Compound & Symmetry & System & Method & Result \\
\hline
Fe5Ni7 & C2/m & (312) surface, slab: large & learned potential, on a structure that it relaxed and DFT didn't & hydrogen adsorption energy predicted by a machine-learning interatomic potential on a structure optimised by the potential rather than by DFT -0.57 eV; sulfur adsorption energy predicted by a machine-learning interatomic potential on a structure optimised by the potential rather than by DFT -2.11 eV; adsorption energy of H relative to that of S from a machine-learned potential, on a structure relaxed with that potential rather than DFT 1.53 eV \\
Ta-Nb-Au compound Ta2NbAu2 & I4/mmm, #139 & (001) face & learned potential, on a structure that it relaxed and DFT didn't & hydrogen adsorption energy predicted by a machine-learning interatomic potential on a structure optimised by the potential rather than by DFT -0.14 eV; E_ads of CH3 (MLIP energy and geometry, no DFT relaxation) 0.85 eV; E_ads(H) − E_ads(CH3) (ML potential energies and geometry, not DFT-relaxed) -0.99 eV \\